| Compound | Space group | Method | Energy above hull [meV/atom] | Cohesive energy [eV/atom] | Density [g/cm³] |
|---|---|---|---|---|---|
| BaCa3Se4 | P4/mmm | r2SCAN+rVV10 | 78 | 4.73 | 4.13 |